With r2SCAN+U, we obtain for Fe21Ga7O40 (space group C2) a formation energy of -1.77 eV atom⁻¹.